Simulation summary

PbMoO4 in I4_1md by HSE (remark: doubtful: it includes the strain energy of another functional's geometry) -> energy of mixing ΔE_mix (reference states: PbO2 and MoO2, both in space group P42/mnm) -142.5 meV atom⁻¹
PbMo3O8 in Immm by r²SCAN (remark: doubtful: the cell and its end members may not have kept one structure) -> energy of mixing ΔE_mix (reference states: PbO2 and MoO2, both in space group P42/mnm) -43.99 meV atom⁻¹